Computed values

wurtzite Al0.67Sc0.33N with B on 8.33% of the cation sites, (0001) film at 0% biaxial strain, one quasi-random Al28Sc16B4N48 cell, lowest unconstrained path found for polarization reversal in 48 formula units; r2SCAN+rVV10; volume per cation site (at the transition state) 22.68 Å³; c/a ratio (at the transition state) 1.533; calculated band gap (at the transition state) 2.84 eV
amorphous-phase Si<sub>2</sub>N<sub>2</sub>O, reaction Si-N + HBr → Si-Br + H-N of one molecule with one Si-N bond, single bond of length 1.72 Å chosen for a low saddle-point energy, nearest neighbours 1 O and 3 N for the attacked Si and 3 Si for the leaving N, angles to the bond at the latter 87° and 122°; PBE0-D3(BJ) on r2SCAN+rVV10 geometries (remark: barely checked against measurements; a learned potential made the glass; probably about 0.2 eV too low, to judge by coupled cluster on molecules; the highest of 2 saddles; the attacked bond doesn't fully break); transition-state energy (relative to the free gas and the empty glass) 0.48 eV; activation barrier (from the molecule's lowest state beside the bond) 0.25 eV
aqueous cleavage of the B-O bond of B(OH)2-OPO(OH)2 (a cluster model of borophosphosilicate glass) by F⁻, 1 M etchant, 3 more waters treated explicitly, associative channel; B3LYP-D4/C-PCM (remark: this method missed its lab check); Gibbs energy rise at 25 °C (between the two points that set ωB97M-V's barrier) 28.8 kJ/mol
neutral Cl atom interacting with a neutral Rb atom in vacuum, lowest electronic state found, relative to the separated-atom limit; scalar-relativistic r2SCAN (remark: not checked against measurements); interaction energy (0.2 Å apart) 11513.4 eV; interaction energy (0.25 Å apart) 7049.2 eV; interaction energy (0.3 Å apart) 4594.8 eV; interaction energy (0.35 Å apart) 3171.9 eV; interaction energy (0.4 Å apart) 2292.1 eV; interaction energy (0.45 Å apart) 1677.0 eV